Calculated properties

At the r²SCAN level, substitutional C on the Si site near the SiO2/4H-SiC(1-100) interface (1.3 Å into the 4H-SiC from interface 2, at a site bonded to 3 C + 1 O, Fermi level at the VBM of 4H-SiC, against graphite and Si) (remark: one site in one model; includes a wider rearrangement of the stack; its rebonding leaves an atom further out short of a bond; not checked against measurements) shows a formation energy, charge state +2 of 6.87 eV. According to RPBE//rev-vdW-DF2, atomic H on RuAl(100), Al termination, precovered by 14.9 Al per nm² (1.07 nm² of surface per periodic cell) (remark: the same calculation in rev-vdW-DF2 missed its lab check on clean surfaces; the layer is metastable) has a formation energy with H2(g) as the reference state of -0.04 eV and a change in adsorption energy relative to the clean surface (positive = weaker binding) of 0.12 eV. According to r²SCAN, N substituting for O near the a-Al2O3/a-InGaZn4O7 interface (1.0 Å into the amorphous InGaZn4O7 from interface 1, at a site bonded to 1 Al + 2 Ga + 1 Zn, Fermi level at the VBM of amorphous InGaZn4O7, against N2 molecules and O2 molecules) (remark: one site in one model; includes a wider rearrangement of the stack; not converged with the cell's size; not checked against measurements) has a formation energy, charge state +4 of 3.81 eV. At the rev-vdW-DF2 level, the Al(N(CH3)2)Cl fragment adsorbed on the aluminum-terminated (10-11) surface of Ni2Al3 (remark: this method missed its lab check) shows a formation energy w.r.t. Al(s) + CH4(g) + NH3(g) + HCl(g) + H2(g) of -1.32 eV. At the RPBE//rev-vdW-DF2 level, SiH3SiH2SiH2 adsorbed on a silicon-terminated C54 TiSi2(111) surface already carrying 1.7 C6H6 per square nanometer (1.82 nm² of surface per periodic cell) (remark: the same calculation in rev-vdW-DF2 missed its lab check on clean surfaces; an adsorbed state may be short-lived) shows an E_form using SiH4 gas and H2 gas as references of 0.43 eV. At the r²SCAN level, N on O's site in amorphous Ga-Zn oxide (Ga:Zn = 5:1) (at an O site originally bonded to Ga at 1.84 Å, Ga at 1.86 Å, Ga at 2.01 Å, Fermi level at the conduction band minimum, against ½N2 and ½O2) (remark: a learned potential made the glass; not checked against measurements, and a related check on crystals missed; one site in one model; may include the glass's own relaxation) shows a formation energy of the defect in the -1 charge state of 3.66 eV. At the HSE level, interstitial C near the interface of Al2O3 on 4H-SiC(0001) (1.7 Å into the amorphous Al2O3 from interface 2, the C face, (000-1), of 4H-SiC against Al2O3, bonded to 1 Al + 2 O at charge 0, bonded to 2 Al + 1 O at charge -4, Fermi level at the VBM of 4H-SiC, against graphite) (remark: one site in one model; includes a wider rearrangement of the stack; involves a charge that breaks a bond of the interface's own; the defect moves or rebonds away from this site; not converged with the cell's size; not checked against measurements) shows a formation energy, charge state -2 of 4.56 eV, a formation energy, charge state -3 of 7.77 eV and a formation energy, charge state -4 of 9.80 eV. According to HSE06+D3(BJ), an O vacancy near the interface of amorphous Al2O3 on single-layer WSe2 (3-coordinate site (bonded to Al) in a-Al2O3, 1.7 Å away from interface 1, electron chemical potential at the single-layer WSe2 VBM, O2 molecules as reservoir) (remark: one site in one model; not checked against measurements) has a formation energy, charge state +1 of 5.49 eV and a formation energy, charge state 0 of 5.41 eV.